Task: estimate the PBEsol ΔSCF on r2SCAN+rVV10 geometries result for a surface Ti atom (bonded to 5 N, and to C of the adsorbate; 0.1 Å above the adsorbate-free surface's top heavy atom) beside intact adsorbed HCHO on clean TiN(100) surface (θ = 0.86 nm⁻²) (remark: its lab check passed, but had no case like this).
Answer: binding energy offset of the titanium 2p3/2 photoemission peak from the substrate's own peak 0.16 eV

Q: What does r2SCAN ΔSCF on r2SCAN+rVV10 geometries give for a surface Ti atom (bonded to 5 O, and to O of the adsorbate; 1.3 Å below the adsorbate-free surface's top heavy atom; one of 2 alike) beside reacted HCOOH (split into CHO2 (on Ti) and H (on O)) on bare r-TiO2(110) (rutile phase) (θ = 0.87 nm⁻²) (remark: other products may be lower; less sure, as electrons probably drifted into a level that the hole pulls down; less sure for a transition metal in a compound)?
A: The binding energy offset of the titanium 2p3/2 photoemission peak from the substrate's own peak is 0.21 eV and the core-hole screening contribution to the Ti 2p3/2 BE shift relative to the substrate signal is 0.02 eV.

Q: What does RPBE ΔSCF on r2SCAN+rVV10 geometries give for a surface Ti atom (bonded to 7 Si, and to N of the adsorbate; 0.2 Å above the adsorbate-free surface's top heavy atom; one of 2 alike) beside intact adsorbed Ta(NtBu)(NEt2)3 on bare (001) surface of C54-TiSi2 (θ = 0.64 nm⁻²) (remark: its lab check passed, but had no case like this; the thin slab distorts; the surface is metastable, as it has a lower form; partly dissociated, with a bond stretched by over 18%; at best metastable, as a reacted form is lower; a bond of the surface opens)?
A: The binding energy offset of the titanium 2p3/2 photoemission peak from the substrate's own peak is 0.68 eV.

Task: estimate the PBEsol ΔSCF on r2SCAN+rVV10 geometries result for a Ti atom (in Cl3Ti; bonded to 3 Cl, and to 2 Ge and 2 Si of the surface) of reacted TiCl4 (split into Cl3Ti (on Ge and Si) and Cl (on Si)) on clean Si0.5Ge0.5(100)-p(2×2) with buckled dimers (θ = 0.82 nm⁻²) (remark: not checked against measurements; one random arrangement of the alloy; other products may be lower; less sure, as electrons probably drifted into a level that the hole pulls down; less sure for a transition metal in a compound).
Answer: Ti 2p3/2 binding energy shift relative to Ti bonded to 4 Cl in gas-phase TiCl4 -4.27 eV

Task: estimate the r2SCAN ΔSCF on r2SCAN+rVV10 geometries result for a Ti atom (bonded to 4 Br, and to O and 2 Ru of the surface) of intact adsorbed TiBr4 on 0.25 ML O(hcp)/Ru(0001)-(2×2) (θ = 0.99 nm⁻²) (remark: not checked against measurements; partly dissociated, with a bond stretched by over 18%; at best metastable, as a reacted form is lower; a bond of the surface opens; less sure for a transition metal in a compound).
Answer: shift in Ti 2p3/2 core ionisation energy (binding energy plus adsorbate-free surface work function) relative to titanium attached to 4 Br in TiBr4 gas -3.63 eV, titanium 2p3/2 chemical shift (initial-state part, relative to titanium bonded to 4 Br in TiBr4 vapour, after adding the work function of the surface without adsorbates) -0.43 eV and final-state (FS) term of the Ti 2p3/2 CLS (ref. Ti bound to 4 Br in TiBr4 gas, adsorbate-free surface WF added) -3.20 eV

Task: estimate the PBEsol ΔSCF on r2SCAN+rVV10 geometries result for a Ti atom (bonded to 4 F, and to 2 O of the surface) of intact adsorbed TiF4 on amorphous HfO2 surface at a coverage of 6.7 OH per nm² (θ = 0.84 nm⁻²) (remark: not checked against measurements; one small patch, and a learned potential made the glass; partly dissociated, with a bond stretched by over 18%; a bond of the surface opens; less sure, as electrons probably drifted into a level that the hole pulls down; less sure for a transition metal in a compound).
Answer: Ti 2p3/2 binding energy shift relative to Ti bonded to 4 F in gas-phase TiF4 -3.64 eV

Q: What does PBEsol ΔSCF on r2SCAN+rVV10 geometries give for a Ti atom (in C4H12O4Ti; bonded to 4 O, and to O of the surface) of reacted Ti(OMe)4 (turned into C4H13O5Ti (with OH from the slab, on Si)) on Si(100)-(2×1), with one OH and one H on each dimer, and every OH on the same side of the row (coverage 0.85 per nm²) (remark: not checked against measurements; the surface is metastable, as it has a lower form; other products may be lower; less sure, as electrons probably drifted into a level that the hole pulls down; less sure for a transition metal in a compound)?
A: The core-level Ti 2p3/2 binding-energy shift (relative to Ti bonded to 4 O in gaseous Ti(OMe)4) is -1.15 eV.